Simulation summary

Calculations on NiCu [C2] with EAM (force field) yield a volume of 11.3 Å³/atom.
With r2SCAN, we obtain for Ge2SnS3 [#59] a volume of 23.6 Å³/atom.
Calculations on WTi5Al2 [P-4m2] with HSE06 yield a density of states within about 0.2 eV of the Fermi level of 0.662 states/eV per atom, a spin polarisation near the Fermi level of 41.65 % and a largest spin moment on one atom of 0.869 μB.
Calculations on LiLaTi2O6 [#38] with mBJ yield a calculated smallest direct gap of 3.667 eV.
With PET-OMat-S (machine-learned potential), we obtain for Os4Rh5 [#139] (remark: without LO-TO splitting) a highest zone-center phonon of 226 cm-1.
With PBEsol, we obtain for Pb2Ge3C [#156] a density of states within about 0.2 eV of the Fermi level of 0.204 states/eV per atom, a shear modulus (Hill average) of 24.91 GPa, a Young's modulus (Hill average) of 65.02 GPa, an elastic constant C11 of 92.46 GPa, an elastic constant C12 of 37.14 GPa and an elastic constant C13 of 34.77 GPa.
Calculations on CdZn3S2Se2 [#25] with r²SCAN+rVV10 yield a calculated smallest direct gap of 1.636 eV.
Calculations on Zr4Pt4SnGeSi2 [#6] with r²SCAN+D3(BJ)-ATM+SOC yield a calculated smallest direct gap of 1.177 eV.
Calculations on C12H8AgN5O3 [#5] (at 2 GPa) with HISS yield an electron effective mass of 1.73 m_e.
With MACE-MPA-0 (machine-learned potential), we obtain for Mn7CuN2 [P4/mmm] a bulk modulus of 157 GPa.
With LDA, we obtain for ZrNbF6 [#225] (remark: doubtful: it includes the strain energy of another functional's geometry) a formation energy of -3.18 eV/atom.
Calculations on BiTl2FeO6 [#1] (FM configuration) with AM05 yield a largest spin moment on one atom of 3.666 μB.
Calculations on NaLaTa2O6 [#225] with MACE-MPA-0 (machine-learned potential) yield a bulk modulus of 207 GPa.
With GW (G0W0@HSE06), we obtain for NaLiV2Se3S [#12] (biaxial ε∥ = -1.5%, (001) plane) a calculated smallest direct gap of 1.163 eV.
With PBEsol, we obtain for WCo4Al [#216] a bulk modulus of 258 GPa.
With rVV10, we obtain for fcc Ar (at 1.5 GPa) an electron effective mass of 0.49 m_e. Experiment gives Ar (solid, Fm-3m) at ambient pressure an electron mass of 0.45 m_e (from Wannier series of CH3I impurity, impurity exciton spectra).
Calculations on Ag2Zn2AlGaTe6 [#1] with TASK (remark: doubtful) yield a hole mass (harmonic mean over directions) of 0.652 m_e.
Calculations on Ga5N3As2 [#139] with r2SCAN yield a reflectance at 589 nm of 48.78 %, a refractive index at 589 nm of 2.609, an extinction coefficient at 589 nm of 2.711 and a refractive index at 193 nm of 1.368.
Calculations on CoPtPd2Si5 [P3m1] (+3% uniaxial strain along [0001]) with r2SCAN yield a volume of 15.4 Å³/atom.
With HSE12, we obtain for Fe6In2SnPb3 [#44] (at 3 GPa) (remark: not the ground state) a calculated band gap of 0.00 eV.
Calculations on Cd3Zn8 [C2/m] with PET-OMat-S (machine-learned potential) yield a formation energy of 0.06 eV/atom.
Calculations on NbNiCo2 [#123] with PBEsol+SOC yield a density of states within about 0.2 eV of the Fermi level of 0.673 states/eV per atom, a largest spin moment on one atom of 0.389 μB and a largest orbital moment on one atom, in size of 0.017 μB.
With PET-OMat-S (machine-learned potential), we obtain for FeNi2B [Pnma] (remark: without LO-TO splitting) a highest zone-center phonon of 614 cm-1.
With Stillinger-Weber (force field), we obtain for Cd3HgZn4Se8 [#160] an elastic constant C44 of 22.40 GPa, a Poisson's ratio (Hill average) of 0.298, a longitudinal speed of sound in a polycrystal of 4.057 km/s, a transverse speed of sound in a polycrystal of 2.176 km/s and an elastic Debye temperature of 247.0 K.